DFT results

With r²SCAN, we obtain for Zn₂AuLa (space group #38) a ρλ figure of merit along the worst transport axis of 21.4 ×10⁻¹⁶ Ω m².
Calculations on distrontium silicate (Sr₂SiO₄) (space group #11) with r²SCAN yield a nearest-neighbour bond length d(Si–O) of 1.64 Å and a nearest-neighbour bond length d(Sr–O) of 2.46 Å.
With r²SCAN, we obtain for PaLaRa₂O₆ (space group #225) an avg. Bader vol. (Ra) of 29.3 Å³, an avg. Bader vol. (La) of 17.7 Å³, an avg. Bader vol. (Pa) of 15.2 Å³ and an avg. Bader vol. (O) of 16.2 Å³.
With r2SCAN+rVV10, we obtain for PdCo₂La₆ (space group #162) an elastic tensor component C11 of 38.6 GPa, an elastic tensor component C12 of 15.3 GPa, an elastic tensor component C13 of 10.9 GPa, an elastic tensor component C33 of 26.8 GPa, an elastic tensor component C44 of 3.2 GPa and an elastic tensor component C15 of 2.8 GPa.
Calculations on KSrVO4 (space group Pnma) with r2SCAN with spin–orbit coupling yield a valence-band spin splitting of 0.00 meV, a linear-in-k valence-band spin-splitting parameter of 0.00 eV Å, a spin-splitting energy ΔE (CB) of 0.00 meV and a conduction-band spin-splitting coefficient α of 0.00 eV Å.
Calculations on In₂AgHf (space group #123) with r²SCAN yield an average volume per atom of 21 Å³/atom.
With r²SCAN, we obtain for Pt₃Pd₆Ca₂Sr (space group #166) an average volume per atom of 19 Å³/atom.
Calculations on C₁₆H₁₄Cl₃N₃O (space group #2) with r2SCAN with spin–orbit coupling yield a valence-band spin splitting of 0.00 meV, a linear-in-k valence-band spin-splitting parameter of 0.00 eV Å, a spin-splitting energy ΔE (CB) of 0.00 meV and a conduction-band spin-splitting coefficient α of 0.00 eV Å.
With r²SCAN, we obtain for KGdGe2O6 (space group C2/c) a spacing between the uppermost valence band and the next one of like spin of 0.09 eV.
With r2SCAN+U, we obtain for CoMgO₃ (space group #2) a nearest-neighbour bond length d(Co–O) of 1.83 Å and a nearest-neighbour bond length d(Mg–O) of 2.00 Å.
Calculations on Sn₂Mn₂Sc (space group #139) with r²SCAN yield a computed band-gap energy (incl. SOC) of 0.00 eV.
Calculations on K2InVBr6 (space group P-1) with r2SCAN+U+rVV10 yield a me* (DOS) of 5.3 m₀, an effective density of states at the conduction band edge at 300 K of 3.1e+20 per cm³, an energy of the next same-spin conduction band above the lowest conduction band of 1.11 eV, a hole effective mass mp* of 0.53 m₀, a density of states effective mass of holes of 0.81 m₀ and an effective density of states for holes at T = 300 K of 1.8e+19 per cm³.